Computed values

Within r2SCAN+rVV10, the reaction Ge-S + NH3 → Ge-NH2 + H-S of one molecule with one Ge-S bond in amorphous-phase GeS<sub>2</sub> (molecule-free starting geometry, one bond chosen for a low-lying saddle point: length 2.14 Å, target Ge attached to 3 S, departing S attached to 2 Ge at 100° relative to the bond) (remark: a learned potential made the glass) is found to have a net Bader charge of the germanium atom under attack of 1.31 e and a Bader charge on the leaving S atom of -0.66 e. Within r2SCAN+rVV10, the reaction Ge-Se + NH3 → Ge-NH2 + H-Se of one molecule with one Ge-Se bond in amorphous GeSe (at one 2.4 Å bond picked as typical, with the attacked Ge bonded to 2 Se and 2 Ge, and the leaving Se to 2 Ge at an angle of 94° to the bond, before the molecule comes) (remark: a learned potential made the glass) is found to have a net Bader charge of the germanium atom under attack of 0.51 e and a Bader charge on the leaving Se atom of -0.62 e.